Compound  Space group  Method  Result
CaNi4Si4  I4/m  r2SCAN  formation energy -0.53 eV per atom
2H-vanadium disulfide  -  r2SCAN+rVV10  largest atomic moment 0.91 μB; magnetisation 0.00 T; lead of parallel spins over the best other order -2 meV per magnetic atom